{"compound": "CaCoNb2N4", "space_group": "Cmcm", "method": "r2SCAN", "mean Bader basin volume (Ca) [Å³]": 11.0, "mean Bader basin volume (Co) [Å³]": 9.1, "mean Bader basin volume (Nb) [Å³]": 10.5, "mean Bader basin volume (N) [Å³]": 12.1}
{"compound": "monoclinic SrAu2Ga5", "space_group": "C2/m, No. 12", "method": "r2SCAN", "mean Bader basin volume (Sr) [Å³]": 19.2, "mean Bader basin volume (Au) [Å³]": 25.8, "mean Bader basin volume (Ga) [Å³]": 17.9}